Computed values

## orthorhombic YHfNi2Al4 (Amm2)
r²SCAN+rVV10 results
formation energy per atom: -0.64 eV atom⁻¹

## Ta3Nb3W (Cm)
PBEsol results
formation energy per atom: -0.02 eV atom⁻¹

## tetragonal NaBGeO4 (I-4)
vdW-DF-cx results
remark: doubtful: it includes the strain energy of another functional's geometry
formation energy per atom: -2.09 eV atom⁻¹

## orthorhombic CaCu2Pd2Zn2 (Imm2)
r2SCAN results
formation energy per atom: -0.38 eV atom⁻¹

## monoclinic Cu2B2S2TeSe (C2)
r²SCAN+D3(BJ) results
remark: doubtful: it includes the strain energy of another functional's geometry
formation energy per atom: -0.22 eV atom⁻¹

## YLu3S4Te2 (C2)
PET-OMat-S (machine-learned potential) results
formation energy per atom: -1.85 eV atom⁻¹

## orthorhombic MgCdHg3Te5 (Imm2)
PET-OMAD-S (machine-learned potential) results
formation energy per atom: -0.31 eV atom⁻¹

## orthorhombic Sb2OS2 (Cmc21)
rSCAN results
remark: doubtful: it includes the strain energy of another functional's geometry
formation energy per atom: -0.60 eV atom⁻¹

## hexagonal Y10Ga3As3 (P-62m)
SCAN+rVV10 results
remark: doubtful: it includes the strain energy of another functional's geometry
formation energy per atom: -0.97 eV atom⁻¹

## orthorhombic Zr2PdPtGe2 (Pmc21)
r2SCAN results
formation energy per atom: -1.02 eV atom⁻¹

## orthorhombic HfNb2B4 (Immm)
HSE06 results
remark: doubtful: it includes the strain energy of another functional's geometry
formation energy per atom: -0.98 eV atom⁻¹

## monoclinic As4O2Se3S (Cm)
SevenNet-0+D3(BJ) (machine-learned potential) results
formation energy per atom: -0.41 eV atom⁻¹

## monoclinic Y4Lu4C3N (C2/m)
HSE06 results
formation energy per atom: -0.64 eV atom⁻¹

## hexagonal Ti6ZnAs2 (P-62m)
r²SCAN+D3(BJ) results
formation energy per atom: -0.70 eV atom⁻¹

## triclinic Cs2AlGaC4O12 (P-1)
HSE06 results
formation energy per atom: -1.86 eV atom⁻¹

## HfTiSiGeO8 (Imm2)
SCAN results
formation energy per atom: -2.92 eV atom⁻¹

## monoclinic Si3CSn2 (Cm)
MS1 results
remark: doubtful: it includes the strain energy of another functional's geometry
formation energy per atom: 0.32 eV atom⁻¹

## hexagonal Ba2Ga3Ge (P6/mmm)
vdW-DF-C09 results
remark: doubtful: it includes the strain energy of another functional's geometry
formation energy per atom: -0.64 eV atom⁻¹

## trigonal Hf6ZrNbN8 (P3m1)
HSE06 results
remark: doubtful: it includes the strain energy of another functional's geometry
formation energy per atom: -1.78 eV atom⁻¹

## orthorhombic ordered Hf0.5Ti1.5Pt3 (Amm2)
optPBE-vdW results
remark: doubtful: it includes the strain energy of another functional's geometry
formation energy per atom: -0.97 eV atom⁻¹

## orthorhombic La2SnO5 (Pbam)
SevenNet-0 (machine-learned potential) results
formation energy per atom: -2.80 eV atom⁻¹

## monoclinic ordered BiSe1.75S0.25 (Cm)
rev-vdW-DF2 results
formation energy per atom: -0.31 eV atom⁻¹

## monoclinic SbSeO (C2), atomically thin sheet, 1 layer
r²SCAN+D3(BJ) results
formation energy per atom: -0.66 eV atom⁻¹

## W2ReMoS6Se2, atomically thin sheet
PET-OMAD-S (machine-learned potential) results
formation energy per atom: -0.74 eV atom⁻¹